{"formula": "PbFCl-type gadolinium oxide chloride", "case": "(100)-oriented surface, 7.8 Å slab", "xc": "DFT-PBEsol", "largest atomic spin magnetic moment [μ_B]": 6.855}
{"formula": "NbCo", "sg": "Pnma", "case": "(010) surface, 5.9 Å film", "xc": "DFT-PBEsol", "WF [eV]": 4.55}